DFT results

According to LDA, a ZrSSe (Se-Zr-S from the bottom) on ZrS2 bilayer with the top layer displaced halfway from the AbC AbC toward the AbC BcA stacking (sites labeled bottom to top, uppercase for anions and lowercase for cations, strained to the same lattice parameter) (remark: not checked against measurements) has an energy relative to AbC AbC stacking of 37.88 meV per unit cell, an interlayer spacing between the facing atomic planes of 2.971 Å and an electrostatic potential step (vacuum above minus below) of 88.5 mV.
At the r2SCAN+rVV10 level, a bilayer of PtSSe (S-Pt-Se from the bottom) on HfS2 midway between AbC AbC and AbC BcA stacking (sites lettered from the bottom, anions in capitals, strained to a common lattice) (remark: not checked against measurements) shows an energy relative to AbC AbC stacking of 27.05 meV per unit cell, an interlayer spacing between the facing atomic planes of 3.115 Å and an electrostatic potential step (vacuum above minus below) of 679.1 mV.